First-principles data

crystal  space group  case  theory  remark  result
m-ZrO2  -  C(O)-Ga(Zr) pair, charge 0, spin 1/2, on the O site with 3 Zr at a mean 2.09 Å, about C1 symmetry, nucleus: O with 1 C at 1.43 Å and 3 Zr at 2.17 to 2.30 Å, 1.43 Å from the atom with the most spin  hybrid DFT (HSE06)  this charge is never the stable one  isotropic ¹⁷O hyperfine coupling a -9.83 MHz; axial ¹⁷O hyperfine coupling b (A∥ = a + 2b) -15.0 MHz; quadrupole coupling eQVzz/h of ¹⁷O -6.42 MHz; field-gradient asymmetry η 0.50; net spin on the atom (in its Voronoi cell) 0.092 electrons; net s spin on the atom (in its PAW sphere) 0.001 electrons
rutile TiO2  -  Ni(Ti), charge +2, spin 1, about Cs symmetry, nucleus: O with 1 Ni at 1.86 Å and 2 Ti at 2.20 to 2.22 Å, with the most spin, mean of 2 alike  PBEsol on HSE06 geometries  a lower, rearranged state exists; the ground state is unsure; not a gapped ground state in this method  isotropic ¹⁷O hyperfine coupling a -10.8 MHz; axial ¹⁷O hyperfine coupling b (A∥ = a + 2b) -41.3 MHz; quadrupole coupling eQVzz/h of ¹⁷O -4.17 MHz; net spin on the atom (in its Voronoi cell) 0.578 electrons
o-HfO2  Pca2_1  Mg(Hf)-H(i) pair, charge 0, spin 1/2, about C1 symmetry, nucleus: O with 3 Hf at 2.02 to 2.21 Å, 2.6 Å from the atom with the most spin  DD-PBE0 on HSE06 geometries  this charge is never the stable one; the electron may be partly the host's own  isotropic ¹⁷O hyperfine coupling a -12.1 MHz; axial ¹⁷O hyperfine coupling b (A∥ = a + 2b) -12.3 MHz; quadrupole coupling eQVzz/h of ¹⁷O 1.90 MHz; net spin on the atom (in its Voronoi cell) 0.070 electrons
corundum (Al2O3)  -  Mg(Al)-Mg(Al) pair, charge -1, spin 1/2, about C1 symmetry, nucleus: O with 4 Al at 1.85 to 1.99 Å, 2.62 Å from the atom with the most spin  PBEsol on HSE06 geometries  -  isotropic ¹⁷O hyperfine coupling a -0.18 MHz; axial ¹⁷O hyperfine coupling b (A∥ = a + 2b) -4.51 MHz; quadrupole coupling eQVzz/h of ¹⁷O 2.05 MHz; net spin on the atom (in its Voronoi cell) 0.026 electrons
beta-Ga2O3  C2/m  Be on Ga's site next to Fe on Ga's site, charge -1, spin 5/2, on the Ga site with 4 O at a mean 1.84 Å and the Ga site with 6 O at a mean 2.00 Å, about C1 symmetry, nucleus: O with 2 Ga at 1.83 Å and 1 Fe at 1.97 Å, 1.97 Å from the atom with the most spin  hybrid DFT (HSE06)  -  isotropic ¹⁷O hyperfine coupling a -16.0 MHz; axial ¹⁷O hyperfine coupling b (A∥ = a + 2b) -2.08 MHz; quadrupole coupling eQVzz/h of ¹⁷O 5.99 MHz; field-gradient asymmetry η 0.18; net spin on the atom (in its Voronoi cell) 0.102 electrons; net s spin on the atom (in its PAW sphere) 0.009 electrons
ZrSiO4  I41/amd  F on O's site next to P on Si's site, charge +1, spin 1/2, about Cs symmetry, nucleus: O with 1 Si at 1.64 Å and 2 Zr at 2.15 to 2.29 Å, 2.79 Å from the atom with the most spin, mean of 2 alike  PBEsol on HSE06 geometries  this charge is never the stable one  isotropic ¹⁷O hyperfine coupling a -19.7 MHz; axial ¹⁷O hyperfine coupling b (A∥ = a + 2b) -8.04 MHz; quadrupole coupling eQVzz/h of ¹⁷O -2.36 MHz; net spin on the atom (in its Voronoi cell) 0.056 electrons
cubic Y2O3  -  N(O)-N(O) pair, charge -1, spin 1/2, about C2 symmetry, nucleus: O with 4 Y at 2.25 to 2.32 Å, 2.99 Å from the atom with the most spin, mean of 2 alike  PBEsol on HSE06 geometries  this charge is never the stable one  isotropic ¹⁷O hyperfine coupling a -0.93 MHz; axial ¹⁷O hyperfine coupling b (A∥ = a + 2b) -1.49 MHz; quadrupole coupling eQVzz/h of ¹⁷O -0.81 MHz; net spin on the atom (in its Voronoi cell) 0.009 electrons
HfZrO4  Pc  F on O's site next to Si on Hf's site, polar orthorhombic phase, Hf and Zr in alternate (001) planes, charge 0, spin 1/2, on the O site with 2 Hf and 1 Zr at a mean 2.11 Å, about C1 symmetry, nucleus: O with 1 Si at 1.70 Å and 2 Zr at 2.11 to 2.26 Å, 1.7 Å from the atom with the most spin  DD-PBE0 on HSE06 geometries  this charge is never the stable one  isotropic ¹⁷O hyperfine coupling a -41.3 MHz; axial ¹⁷O hyperfine coupling b (A∥ = a + 2b) -6.09 MHz; quadrupole coupling eQVzz/h of ¹⁷O -3.11 MHz; net spin on the atom (in its Voronoi cell) 0.040 electrons
hexagonal La2O3  P-3m1  Y on La's site next to a vacancy of O, charge -1, spin 1/2, on the O site with 6 La at a mean 2.73 Å, about C1 symmetry, nucleus: O with 1 Y at 2.29 Å and 3 La at 2.31 to 2.35 Å, 4.56 Å from the atom with the most spin  r2SCAN on HSE06 geometries  this charge is never the stable one; the defect's images may have set the spin's place; in a test radical the isotropic part was over 25% off the all-electron value  isotropic ¹⁷O hyperfine coupling a -4.18 MHz; axial ¹⁷O hyperfine coupling b (A∥ = a + 2b) -3.58 MHz
HfSiO4  I41/amd  Si on Hf's site next to Y on Hf's site, charge -2, spin 1/2, about C1 symmetry, nucleus: O with 1 Si at 1.59 Å and 1 Hf at 2.08 Å, 2.72 Å from the atom with the most spin  hybrid DFT (HSE06)  -  isotropic ¹⁷O hyperfine coupling a -63.6 MHz; axial ¹⁷O hyperfine coupling b (A∥ = a + 2b) -5.27 MHz; quadrupole coupling eQVzz/h of ¹⁷O -2.65 MHz; field-gradient asymmetry η 0.31; net spin on the atom (in its Voronoi cell) 0.053 electrons; net s spin on the atom (in its PAW sphere) 0.007 electrons
Si  -  Se(Si)-O(i) pair, charge +1, spin 1/2, about Cs symmetry, nucleus: O with 2 Si at 1.60 to 1.64 Å, part of the defect, 3.86 Å from the atom with the most spin  PBEsol on HSE06 geometries  probably depends on the cell's size  isotropic ¹⁷O hyperfine coupling a -0.44 MHz; axial ¹⁷O hyperfine coupling b (A∥ = a + 2b) -1.04 MHz; quadrupole coupling eQVzz/h of ¹⁷O -4.83 MHz; net spin on the atom (in its Voronoi cell) 0.007 electrons
tetragonal SrTiO3  I4/mcm  Mo(Ti), charge +1, spin 1/2, about C1 symmetry, nucleus: O with 1 Mo at 1.94 Å, 1 Ti at 2.02 Å and 2 Sr at 2.72 to 2.76 Å, 1.94 Å from the atom with the most spin  hybrid DFT (HSE06)  some of the distortion may be the host's own  isotropic ¹⁷O hyperfine coupling a -0.90 MHz; axial ¹⁷O hyperfine coupling b (A∥ = a + 2b) -9.23 MHz; quadrupole coupling eQVzz/h of ¹⁷O -1.91 MHz; field-gradient asymmetry η 0.88; net spin on the atom (in its Voronoi cell) 0.060 electrons; net p spin on the atom (in its PAW sphere) 0.033 electrons
quartz (SiO2)  P3_221  S(O)-S(O) pair, charge +1, spin 1/2, about C2 symmetry, nucleus: O with 2 Si at 1.60 to 1.62 Å, 3.08 Å from the atom with the most spin, mean of 2 alike  PBEsol on HSE06 geometries  -  isotropic ¹⁷O hyperfine coupling a 0.78 MHz; axial ¹⁷O hyperfine coupling b (A∥ = a + 2b) -0.50 MHz; quadrupole coupling eQVzz/h of ¹⁷O -5.22 MHz; net spin on the atom (in its Voronoi cell) 0.003 electrons
rutile GeO2  P42/mnm  Y on Ge's site, charge +1, spin 1, about C2v symmetry, nucleus: O with 2 Ge at 1.94 to 1.98 Å and 1 Y at 2.32 Å, with the most spin, mean of 2 alike  hybrid DFT (HSE06)  -  isotropic ¹⁷O hyperfine coupling a -26.7 MHz; axial ¹⁷O hyperfine coupling b (A∥ = a + 2b) -62.5 MHz; quadrupole coupling eQVzz/h of ¹⁷O -12.3 MHz; field-gradient asymmetry η 0.69; net spin on the atom (in its Voronoi cell) 0.823 electrons; net s spin on the atom (in its PAW sphere) 0.013 electrons
MgO  -  Ga(Mg)-V(Mg) pair, charge 0, spin 1/2, about Cs symmetry, nucleus: O with 6 Mg at 2.08 to 2.15 Å, 2.95 Å from the atom with the most spin  r2SCAN on HSE06 geometries  HSE06, which gave the structure, may spread the hole too far; in a test radical the isotropic part was over 25% off the all-electron value  isotropic ¹⁷O hyperfine coupling a -2.69 MHz; axial ¹⁷O hyperfine coupling b (A∥ = a + 2b) -4.64 MHz